First-principles data

Task: estimate the r²SCAN result for MnFeIr2Co2In2 in P-4m2, #115 (100% unlike-species pairs, P-4m2 ordering).
Answer: magnetic moment per atom 1.2 μB/atom

Q: What does GGA-PBEsol give for Fe5Co2Ni in Cmm2 (+2% uniaxial strain along [100], other dimensions held)?
A: The magnetic moment per atom is 2.0 μB/atom.

Q: What does HSEsol give for Mn5Co6Ga in Cmmm (remark: doubtful: the cell isn't fully relaxed)?
A: The magnetic moment per atom is 2.4 μB/atom.

Task: estimate the DFT-LDA result for MnPd7 in R-3m, #166.
Answer: magnetic moment per atom 0.0 μB/atom

Task: estimate the GGA-PBEsol result for Ti2VTe4 in P-1 (+2.4% biaxial strain in the (001) plane).
Answer: magnetic moment per atom 0.0 μB/atom

Task: estimate the optB88-vdW result for Ni3Rh3Al2 in Pmmm, #47 (with the lattice vectors of Pt3Rh3Al2).
Answer: magnetic moment per atom 0.1 μB/atom

Task: estimate the DFT-LDA result for FePt2Cd in P4/mmm, #123.
Answer: magnetic moment per atom 0.8 μB/atom

Q: What does PBEsol+U give for Sr3MgFe2O9 in P-3m1 (-1.5% biaxial strain in the (0001) plane)?
A: The magnetic moment per atom is 0.0 μB/atom.

Task: estimate the TASK result for Ba2CoF6 in I4/mmm, #139.
Answer: magnetic moment per atom 0.3 μB/atom

Task: estimate the N12 result for Ti2Co3Cu2 in R3m, #160.
Answer: magnetic moment per atom 0.4 μB/atom

Q: What does OFR2 give for MnSeO5 in C2/c, #15?
A: The magnetic moment per atom is 0.4 μB/atom.

Q: What does GGA-PBEsol give for FeCoSi in Pnma, #62 (under 5 GPa pressure)?
A: The magnetic moment per atom is 0.2 μB/atom.

Task: estimate the r²SCAN+D3(BJ) result for alpha-oxygen (under 3 GPa pressure).
Answer: magnetic moment per atom 1.0 μB/atom

Q: What does GGA-PBEsol give for Cr3Fe2Pt in P3m1, #156?
A: The magnetic moment per atom is 0.0 μB/atom.

Q: What does GGA-PBEsol give for Mo3Mn2 in P4/mmm?
A: The magnetic moment per atom is 0.3 μB/atom.

Task: estimate the rMS-RPBEl result for UNi2Al3 in P6/mmm, #191 (remark: not the ground state).
Answer: magnetic moment per atom 0.3 μB/atom